According to DFT-r2SCAN, Cd2HgS2Se (Imm2, #44) has an electron effective mass m* of 0.08 m₀.
According to DFT-HSE06, γ-molybdenum monocarbide (P-6m2, #187) (biaxially strained by +2% in the (10-10) plane) has a computed band gap E_g of 0.00 eV. Measurements on unstrained MoC (phase not stated) find a band gap of 0 eV (a metal, no gap).
According to DFT-PBEsol, LiThNTe (R-3m) has a cell volume per atom of 20.8 Å^3/atom.
According to DFT-PBEsol, B4N2PAs (P3m1, #156) has a Debye temperature from elastic constants of 952.3 K.
According to DFT-HSE06, HfMn2Cu2Zn (Imm2, #44) has a cell volume per atom of 13.3 Å^3/atom.
At the DFT-r2SCAN level, PtAg3 (Pm-3m, #221) (at 8 GPa) shows an average DOS within approximately ±0.2 eV of the Fermi level of 0.255 states/eV per atom and an average Fermi velocity of 9.406 10⁵ m/s.
At the DFT (LDA) level, Ti2Mo2S5Se3 (P3m1, #156) shows a cell volume per atom of 18.3 Å^3/atom.
At the DFT-PBEsol level, LiCaCoH6 (F-43m, #216) (biaxially strained by -2% in the (110) plane) shows a computed band gap E_g of 1.85 eV.
At the DFT-r2SCAN level, Cs2CoClF5 (I4mm, #107) (remark: doubtful: the run may have ended in a false, metastable or unconverged electronic or spin state) shows a density ρ of 3.913 g/cm³, a mean nearest-neighbour distance of 2.208 angstrom, a unit cell dimension a of 6.781 angstrom, a c of 8.400 angstrom, an average F nearest-neighbor distance of 1.853 angstrom and an average Cl nearest-neighbor distance of 2.353 angstrom.
At the r2SCAN+SOC level, LiAgIn2 (Fm-3m) shows a cell volume per atom of 19.7 Å^3/atom.
At the DFT-PBEsol level, LiAuO2 (Cmcm, #63) shows a computed direct band gap of 1.309 eV.
According to DFT-PBEsol, Rb2CaCl2I2 (I4/mmm, #139) (at 3 GPa) has a static dielectric constant of 6.4.
According to r2SCAN+rVV10+SOC, Ag3Pt5 (Amm2) (on the lattice of Ag3Au5) has an average DOS within approximately ±0.2 eV of the Fermi level of 0.758 states/eV per atom.
At the r2SCAN+SOC level, Ta2NbWRu2 (Cmmm, #65) shows a formation energy per atom of -0.31 eV/atom.
At the HISS level, ordered Mg0.5Zn0.5La (Fm-3m, #225) shows an average DOS within approximately ±0.2 eV of the Fermi level of 0.833 states/eV per atom, an average Fermi velocity of 3.728 10⁵ m/s, a modulus of rigidity (Hill average) of 23.44 GPa, a VRH Young's modulus of 58.92 GPa, an elastic stiffness c11 of 56.26 GPa and an elastic stiffness c12 of 32.47 GPa.
According to r2SCAN+rVV10, WF5 (C2/c) (+1.2% biaxial strain in the (001) plane) has a lowest ω_opt(Γ) (< 0 if imaginary) of 64.80 1/cm.